First-principles data

compound	space group	system	theory	remark	result
K3TeH	Pm-3m	neutral H interstitial, 40-atom cell, from the pure elements	DFT-HSE06	doubtful: it includes the strain energy of another functional's geometry	E_form 2.1 eV
ordered InP₀.₂₅As₀.₇₅	R-3m	-	DFT-HSE06	doubtful: it includes the strain energy of another functional's geometry	formation enthalpy -0.1 eV atom⁻¹